Simulation summary

Ti2TaN3 (space group Immm) / DFT-PBEsol / polycrystalline longitudinal sound velocity: 7.905 km/s / v<sub>t</sub> (polycrystal): 4.550 km/s / Debye temperature Θ<sub>D</sub> from the average sound velocity: 705.0 K